Calculated properties

We ran PBEsol on Si on Co sites at the coincidence-matched bcc Ta(110)/B20 CoSi(001) interface (a single antisite atom per 1.15 nm², 6:15 in-plane cell ratio, misoriented by 1°, Ta strained 2.7%/-3.2%) (remark: not checked against measurements; an idealized interface, with no sites tried inside the Ta; the interface was relaxed in a higher electronic state) and found that its lowest segregation energy, referenced to a substitutional site in bulk CoSi (negative values favour segregation) is -1.96 eV.

We ran r2SCAN on Si-for-Co substitution at the B20 CoSi(001)//O-terminated α-quartz SiO2(0001) coincidence interface (antisite substitution for Co at a distance of 1.8 Å from the interface plane, one antisite per 1.54 nm², 8:7 surface-cell coincidence, 0° rotation, strain on SiO2 2.9% and 1.8%) (remark: not checked against measurements; an idealized interface, with no sites tried inside the SiO2; the partner has distorted; r2SCAN probably overstates its magnetism; the host has moments that may be an artifact; the interface was relaxed in a higher electronic state) and found that its segregation energy from substitutional solution in the CoSi bulk (negative when the solute is bound) is -2.50 eV.

We ran r2SCAN+rVV10 on Cl substituting for Si at the coincidence interface of B20 CoSi(001) with two sheets of graphene (substitutional solute, most compressed Si site, 0.77 nm² of interface per solute atom, 4:15 commensurate surface cells, in-plane rotation 15°, graphene strained 0.8% and -3%) (remark: not checked against measurements; an idealized interface, with no sites tried inside the graphene; r2SCAN probably overstates its magnetism; may not be fully relaxed; the host has moments that may be an artifact; the interface was relaxed in a higher electronic state) and found that its segregation energy from substitutional solution in the CoSi bulk (negative when the solute is bound) is -0.20 eV.